First-principles data

Task: estimate the r2SCAN meta-GGA result for VMn₄Ga₃ (P4/mmm).
Answer: optical dielectric constant (real part, 633 nm) -0.85 and imaginary dielectric function ε_2(633 nm) 21

Q: What does r²SCAN+rVV10 give for Ba₂PtSbN (P4/mmm)?
A: The Pt–N nearest-neighbor distance is 1.88 Å, the Ba–N nearest-neighbor distance is 3.01 Å and the Ba–Sb nearest-neighbor distance is 3.55 Å.

Task: estimate the r2SCAN meta-GGA result for BaRhPd₂Ga₄ (R3̄m).
Answer: interband contribution to ε_2 at 0.5 eV 26, interband contribution to ε_2 at 0.75 eV 32, interband contribution to ε_2 at 1 eV 27, interband contribution to ε_2 at 1.25 eV 21, interband contribution to ε_2 at 1.5 eV 18 and interband contribution to ε_2 at 2 eV 13

Task: estimate the r2SCAN meta-GGA result for Nb2RuPtSn2 (I-42d).
Answer: energy offset between the first and second valence bands 0.00 eV

Q: What does r²SCAN+rVV10 give for ordered Ba₀.₅Ca₀.₅Te (Pmmn)?
A: The Ca–Te nearest-neighbor distance is 3.17 Å and the Ba–Te nearest-neighbor distance is 3.39 Å.

Q: What does r2SCAN meta-GGA give for anti-ThCr2Si2-type Ce₂BiO₂?
A: The Ce 5d partial density of states at the Fermi level per eV per Ce atom is 0.14, the Ce 4f partial density of states at the Fermi level per eV per Ce atom is 2.01, the Bi 6s partial density of states at the Fermi level per eV per Bi atom is 0.009, the Bi 6p partial density of states at the Fermi level per eV per Bi atom is 0.66 and the O 2p partial density of states at the Fermi level per eV per O atom is 0.039.

Q: What does r2SCAN meta-GGA give for Ta₄ZnGa (P4/mcc)?
A: The EFG tensor eigenvalue V_zz for Ta is -10.2 ×10²¹ V/m², the (V_xx − V_yy)/V_zz at the Ta site is 0.55, the magnitude of e²qQ/h at the Ta site is 782 MHz, the max. NQR freq. (Ta) is 162 MHz, the EFG tensor eigenvalue V_zz for Zn is 2.54 ×10²¹ V/m² and the (V_xx − V_yy)/V_zz at the Zn site is 0.00.

Q: What does r2SCAN meta-GGA give for Ni₂RhSb (I4̄m2)?
A: The spectral reflectance R(λ) at 450 nm is 49 %, the spectral reflectance R(λ) at 550 nm is 58 %, the spectral reflectance R(λ) at 633 nm is 61 % and the spectral reflectance R(λ) at 650 nm is 62 %.

Task: estimate the r²SCAN+U result for La₂AlCrO₆ (C2/m).
Answer: density of states effective mass for electrons 0.90 mₑ, effective density of states in the conduction band at 300 K 2.1e+19 cm⁻³, energy offset of the next same-spin conduction band 0.16 eV, hole eff. mass 4.0 mₑ, effective hole mass for density of states calculations 5.3 mₑ and hole effective density of states (Nv) at 300 K 3.1e+20 cm⁻³

Task: estimate the r²SCAN+rVV10 shifted to the HSE06 gap result for Li₃LaTe₃ (R3̄).
Answer: photon energy hν at the 1 per micron onset of direct absorption 2.96 eV, calculated absorption onset relative to the band gap 0.39 eV, photon energy hν at the 10 per micron onset of direct absorption 3.12 eV, linear absorption coefficient (direct transitions, 589 nm) 0.00 per μm and ideal solar conversion efficiency of a 0.5 micron thick PV cell without phonon-assisted absorption 4.5 %

Q: What does r2SCAN meta-GGA give for ordered Sr₀.₅Ca₀.₅ZnGe (P3̄m1)?
A: The mean atoms-in-molecules (AIM) basin volume for Sr is 20.0 Å^3, the mean atoms-in-molecules (AIM) basin volume for Ca is 14.4 Å^3, the mean atoms-in-molecules (AIM) basin volume for Zn is 20.2 Å^3 and the mean atoms-in-molecules (AIM) basin volume for Ge is 31.5 Å^3.

Q: What does r2SCAN meta-GGA give for Li4CrVTe2O12 (P1)?
A: The m_h* at 27° from [11̄1] is 2.9 mₑ, the effective mass of holes at 20° to the ac-plane normal is 5.8 mₑ and the m_h* at 6° from [101̄] is 7.8 mₑ.

Q: What does r2SCAN meta-GGA give for Na₂Al₂Se₃ (C2/m)?
A: The density of states effective mass for electrons is 0.96 mₑ, the effective density of states in the conduction band at 300 K is 2.4e+19 cm⁻³, the ΔE to next CB is 0.44 eV, the hole eff. mass is 0.76 mₑ, the effective hole mass for density of states calculations is 2.0 mₑ and the hole effective density of states (Nv) at 300 K is 7.1e+19 cm⁻³.

Task: estimate the r2SCAN meta-GGA result for MgRuGa (Pmmm).
Answer: Fermi-level density of states 0.35 per eV per atom

Task: estimate the r2SCAN meta-GGA result for K₄HgF₆ (R3̄c).
Answer: calculated E_g^dir 3.86 eV and calculated band gap with SOC 3.65 eV

Task: estimate the HSE06 hybrid DFT result for Rb₂Ag₂ZrSeS₃ (P1).
Answer: calculated electronic band gap 2.85 eV

Task: estimate the r²SCAN+rVV10 result for Hg₃TiO₂F₆ (R3̄m).
Answer: Ti–F nearest-neighbor distance 1.87 Å and Hg–O nearest-neighbor distance 2.08 Å

Q: What does r2SCAN meta-GGA give for AuGaS2 (I-42d)?
A: The Ga–S nearest-neighbor distance is 2.29 Å and the Au–S nearest-neighbor distance is 2.51 Å.

Q: What does HSE06 hybrid DFT give for Mg₃Sb₂ (Fdd2)?
A: The calculated E_g^dir is 1.08 eV, the calculated band gap with SOC is 0.58 eV and the calculated minimum vertical band gap in the presence of SOC is 1.00 eV.
Measurements on Mg3Sb2 (α, P-3m1) find a band gap of 0.82 eV (298 K).

Q: What does r²SCAN+rVV10 give for CsZnAuS2 (Cmme)?
A: The average partial charge on cesium by Bader partitioning is 0.83 e, the average partial charge on zinc by Bader partitioning is 0.92 e, the average partial charge on gold by Bader partitioning is 0.04 e and the average partial charge on sulfur by Bader partitioning is -0.89 e.

Task: estimate the r²SCAN+rVV10 result for C₂₀H₃₀Cl₂O₂P₂Pt (P1̄).
Answer: ΔH_f -0.25 eV atom⁻¹

Q: What does r2SCAN meta-GGA give for TiTaFe₂ (P4/mmm)?
A: The interband contribution to ε_2 at 3 eV is 22 and the interband contribution to ε_2 at 5 eV is 14.

Task: estimate the r2SCAN meta-GGA result for ordered Hg₀.₅Zn₀.₅CrO₄ (P3̄m1).
Answer: Cr–O nearest-neighbor distance 1.58 Å, Zn–O nearest-neighbor distance 2.06 Å and Hg–O nearest-neighbor distance 2.39 Å

Task: estimate the r2SCAN meta-GGA result for K₅Tl(CO₃)Se₃ (P1̄).
Answer: m_h* at 23° from [11̄0] 1.9 mₑ, m_h* at 18° from [110] 6.1 mₑ and hole effective mass at 17° from the normal to the ab plane 15 mₑ